Calculated properties

MGGAC predicts that Ba3SrNb2O9 (P-3m1, no. 164) (remark: doubtful) has a CBM effective mass of 0.96 m0.